Computed values

compound & system & method & remark & result \\
\hline
freestanding (110)-oriented HfO$_2$ thin film 8 cation layers thick, cut from the ferroelectric orthorhombic Pca2_1 phase & polar axis c, at +3% biaxial strain, bare & HSE06 on r2SCAN+rVV10 geometries & not checked against measurements; the k-mesh can miss a band edge & ionization energy averaged over both surfaces 6.83 eV; EA (average of both surfaces) 1.51 eV; calculated bandgap energy (counting any surface states) 5.31 eV \\
freestanding (110)-oriented tetragonal Hf$_{0.5}$Zr$_{0.5}$O$_2$ (P42/nmc) thin film with a thickness of 6 cation layers & indexed on a 3.6 × 3.6 × 5.2 Å cell, Hf and Zr in alternate planes, at +3% biaxial strain, bare, held to its symmetry & r2SCAN+rVV10 & the same calculation in HSE06 missed its lab check; keeps its phase only while its symmetry is held; the k-mesh can miss a band edge & bulk-referenced ionization potential (average of the two surfaces) 7.88 eV \\
unsupported (110) nanosheet comprising 8 cationic layers of m-ZrO$_2$ (P21/c) & with 1 HF taken up on each face per 39 Å² cell & r2SCAN+rVV10 & not checked against measurements; sensitive to the arrangement of H; the k-mesh can miss a band edge & ionization energy averaged over both surfaces 7.63 eV; EA (average of both surfaces) 3.37 eV; calculated bandgap energy (counting any surface states) 4.27 eV \\